We ran SCAN on Al₃GaZn₂O₈ (Cm) ((100)-plane biaxial strain: +1.6%) and found that its average electron effective mass is 0.31 m_0.